Task: estimate the PET-OMat-S (machine-learned potential) result for MnMgAs2 (R3m).
Answer: lowest zone-centre optic mode frequency (negative when imaginary) 46.38 cm⁻¹

Q: What does SevenNet-0 (machine-learned potential) give for InFeO3 (R32)?
A: The lowest zone-centre optic mode frequency (negative when imaginary) is 122.0 cm⁻¹.